DFT results

DFT (r2SCAN) gives BNGS (No. 150) a square root of the c-axis mean-square displacement (MSD) of Ba at 298 K of 0.088 angstrom, an rms thermal displacement of Ba atoms normal to the c axis at 298 K of 0.085 angstrom, a square root of the c-axis mean-square displacement (MSD) of Ga at 298 K of 0.071 angstrom, an rms thermal displacement of Ga atoms normal to the c axis at 298 K of 0.074 angstrom, a square root of the c-axis mean-square displacement (MSD) of Nb at 298 K of 0.067 angstrom and an rms thermal displacement of Nb atoms normal to the c axis at 298 K of 0.073 angstrom.
DFT (r2SCAN) gives K2MgRuH6 (No. 164) a square root of the c-axis mean-square displacement (MSD) of H at 298 K of 0.164 angstrom and an rms thermal displacement of H atoms normal to the c axis at 298 K of 0.192 angstrom.
DFT (r2SCAN) predicts that Sr2SnSe3F2 (Pnma) has an rms displacement of Sr along the a axis at 298 K of 0.098 angstrom, a root mean square displacement (RMSD) of Sr along the crystallographic b axis at 298 K of 0.109 angstrom, a square root of the c-axis mean-square displacement (MSD) of Sr at 298 K of 0.096 angstrom, an rms displacement of Sn along the a axis at 298 K of 0.101 angstrom, a root mean square displacement (RMSD) of Sn along the crystallographic b axis at 298 K of 0.093 angstrom and a square root of the c-axis mean-square displacement (MSD) of Sn at 298 K of 0.107 angstrom.
DFT (r2SCAN) gives SrGeOS (No. 57) an rms displacement of O along the a axis at 298 K of 0.131 angstrom, a root mean square displacement (RMSD) of O along the crystallographic b axis at 298 K of 0.102 angstrom, a square root of the c-axis mean-square displacement (MSD) of O at 298 K of 0.086 angstrom, an rms displacement of S along the a axis at 298 K of 0.123 angstrom, a root mean square displacement (RMSD) of S along the crystallographic b axis at 298 K of 0.104 angstrom and a square root of the c-axis mean-square displacement (MSD) of S at 298 K of 0.088 angstrom.
r²SCAN+U gives LiMnFeO4 (No. 74) an rms displacement of Fe along the a axis at 298 K of 0.074 angstrom, a root mean square displacement (RMSD) of Fe along the crystallographic b axis at 298 K of 0.066 angstrom, a square root of the c-axis mean-square displacement (MSD) of Fe at 298 K of 0.070 angstrom, an rms displacement of O along the a axis at 298 K of 0.068 angstrom, a root mean square displacement (RMSD) of O along the crystallographic b axis at 298 K of 0.072 angstrom and a square root of the c-axis mean-square displacement (MSD) of O at 298 K of 0.069 angstrom.
DFT (r2SCAN) predicts that ErRu2Ge2 (No. 139) has a square root of the c-axis mean-square displacement (MSD) of Er at 298 K of 0.103 angstrom, an rms thermal displacement of Er atoms normal to the c axis at 298 K of 0.089 angstrom, a square root of the c-axis mean-square displacement (MSD) of Ru at 298 K of 0.079 angstrom, an rms thermal displacement of Ru atoms normal to the c axis at 298 K of 0.062 angstrom, a square root of the c-axis mean-square displacement (MSD) of Ge at 298 K of 0.073 angstrom and an rms thermal displacement of Ge atoms normal to the c axis at 298 K of 0.070 angstrom.
DFT (r2SCAN) gives Sr6YGa(BO3)6 (R-3) a square root of the c-axis mean-square displacement (MSD) of B at 298 K of 0.073 angstrom, an rms thermal displacement of B atoms normal to the c axis at 298 K of 0.078 angstrom, a square root of the c-axis mean-square displacement (MSD) of O at 298 K of 0.084 angstrom and an rms thermal displacement of O atoms normal to the c axis at 298 K of 0.094 angstrom.
DFT (r2SCAN) predicts that Ca2Mn2O2SeS (No. 8) has an rms displacement of Ca along the a axis at 298 K of 0.104 angstrom, a root mean square displacement (RMSD) of Ca along the crystallographic b axis at 298 K of 0.090 angstrom, a square root of the c-axis mean-square displacement (MSD) of Ca at 298 K of 0.097 angstrom, an rms displacement of Mn along the a axis at 298 K of 0.102 angstrom, a root mean square displacement (RMSD) of Mn along the crystallographic b axis at 298 K of 0.106 angstrom and a square root of the c-axis mean-square displacement (MSD) of Mn at 298 K of 0.107 angstrom.
DFT (r2SCAN) gives CaCuSi4O10 (P4/ncc) a square root of the c-axis mean-square displacement (MSD) of O at 298 K of 0.122 angstrom and an rms thermal displacement of O atoms normal to the c axis at 298 K of 0.110 angstrom.
DFT (r2SCAN) gives HoNi4P2 (P42/mnm) a square root of the c-axis mean-square displacement (MSD) of Ho at 298 K of 0.062 angstrom, an rms thermal displacement of Ho atoms normal to the c axis at 298 K of 0.064 angstrom, a square root of the c-axis mean-square displacement (MSD) of Ni at 298 K of 0.072 angstrom, an rms thermal displacement of Ni atoms normal to the c axis at 298 K of 0.073 angstrom, a square root of the c-axis mean-square displacement (MSD) of P at 298 K of 0.061 angstrom and an rms thermal displacement of P atoms normal to the c axis at 298 K of 0.068 angstrom.
DFT (r2SCAN) predicts that Li2SeO4 (R-3) has a square root of the c-axis mean-square displacement (MSD) of Li at 298 K of 0.116 angstrom, an rms thermal displacement of Li atoms normal to the c axis at 298 K of 0.127 angstrom, a square root of the c-axis mean-square displacement (MSD) of Se at 298 K of 0.085 angstrom, an rms thermal displacement of Se atoms normal to the c axis at 298 K of 0.096 angstrom, a square root of the c-axis mean-square displacement (MSD) of O at 298 K of 0.111 angstrom and an rms thermal displacement of O atoms normal to the c axis at 298 K of 0.125 angstrom.
DFT (r2SCAN) gives ZnGaAlSe4 (No. 82) a square root of the c-axis mean-square displacement (MSD) of Zn at 298 K of 0.107 angstrom, an rms thermal displacement of Zn atoms normal to the c axis at 298 K of 0.115 angstrom, a square root of the c-axis mean-square displacement (MSD) of Ga at 298 K of 0.102 angstrom, an rms thermal displacement of Ga atoms normal to the c axis at 298 K of 0.097 angstrom, a square root of the c-axis mean-square displacement (MSD) of Al at 298 K of 0.102 angstrom and an rms thermal displacement of Al atoms normal to the c axis at 298 K of 0.095 angstrom.